Calculated properties

[G0W0 from r2SCAN] lutetium sesquioxide (Lu2O3) (Ia-3): calculated difference between the direct and fundamental G0W0 band gaps without excitonic effects = 0.00 eV
[r²SCAN] LiAgCdSnSe2S2 (C2), temperature: 300: c-axis κ_lat at 300 K from first-principles Boltzmann transport (r²SCAN) = 1.87 W/(m K)
[r2SCAN+rVV10] KAcS2 (Fd-3m): net magnetization = 0.0 μ_B/atom
[r²SCAN] Pd3S2 (R32), spin-orbit: if heavy: Allen-Dynes logarithmic average frequency ωln (r2SCAN, any SOC correction included) = 17.1 meV, electron–phonon coupling constant times mean square phonon energy (r2SCAN, including any spin–orbit correction) = 151 meV²
[r²SCAN] Ca3WN3(111) surface (Cmcm): surface energy = 1.1 J m⁻²
[r²SCAN] Ni2Si3 (P63/mmc): mean atomic volume = 13 Å³ per atom
[an optimally tuned hybrid] body-centered tetragonal boron nitride: calculated energy gap = 7.0 eV [experiment: BN (hexagonal, P63/mmc): band gap 6.4 eV (approximate)]
[r²SCAN] 1T-titanium(IV) telluride: G-modulus = 15 GPa, elastic modulus = 36 GPa
[r²SCAN] SrLa2Si6ON10 (P4bm): formation energy per atom = -1.6 eV/atom
[r²SCAN] Co2FeSi (Fm-3m), (331) surface: surface energy = 2.6 J m⁻²
[r2SCAN+U] ZnNi2SeO6 (Cm): calculated lowest direct bandgap = 2.25 eV
[r²SCAN] Zr8Re(10-1) surface (C2/m): surface energy = 1.7 J m⁻²